Calculated properties

compound	symmetry	system	method	remark	result	measured
Hf1 O6 Zr2	Immm	under 8 GPa pressure	GGA-PBEsol	doubtful	harmonic mean of the directional hole effective masses 0.699 m₀	-
zinc-blende aluminium phosphide	F-43m	-	GGA-PBE	-	harmonic mean of the directional hole effective masses 0.353 m₀	-
ZB indium(III) phosphide	-	(001)-plane biaxial strain: +2.4%	GGA-PBE	-	harmonic mean of the directional hole effective masses 0.089 m₀	unstrained InP (F-43m): hole mass = 0.6 m_e (300 K)
Mg3 S4 Zn1	R-3m	under 6 GPa pressure	GGA-PBEsol	-	harmonic mean of the directional hole effective masses 0.934 m₀	-
Cd4ZnHgTe6	Pm	+1.5% uniaxial strain along [010]	r²SCAN	-	harmonic mean of the directional hole effective masses 0.183 m₀; strain energy per atom 0.937 meV per atom; longitudinal stress in uniaxial tension (+) or compression (−) 0.629 GPa	-
Mo3 S3 Te5 W1	Pm	biaxially strained by +1.6% in the (001) plane, cell otherwise fixed	GGA-PBEsol	-	harmonic mean of the directional hole effective masses 1.355 m₀	-
Al2 Ga1 In1 O6	R3	(0001)-plane biaxial strain: +3%	GGA-PBE	doubtful	harmonic mean of the directional hole effective masses 1.902 m₀	-
Ga1 In1 S1 Se1	R3m	-	r²SCAN+rVV10	-	harmonic mean of the directional hole effective masses 0.287 m₀	-
Ge1 O4 Si1	I-4	-	GGA-PBEsol	doubtful	harmonic mean of the directional hole effective masses 5.464 m₀	-
Cl6 Cs2 Ge1 Sn1	Pm	-	GGA-PBEsol	doubtful	harmonic mean of the directional hole effective masses 1.530 m₀	-
Al1 As4 Ga3	I-42m	+1% [100] uniaxial strain	rev-vdW-DF2	-	harmonic mean of the directional hole effective masses 0.097 m₀	-
C2 Si1 Zr1	P3m1	-	GGA-PBE	doubtful	harmonic mean of the directional hole effective masses 0.758 m₀	-